Calculated properties

| crystal | system | theory | minimum adsorbate–surface C–Ru distance [Å] | length of the longest C-C bond within the adsorbed species [Å] |
|---|---|---|---|---|
| flake-C10 adsorbed on Ru(10-15) | flake-C10: two fused rings of six bare carbon atoms | rev-vdW-DF2 | 2.04 | 1.51 |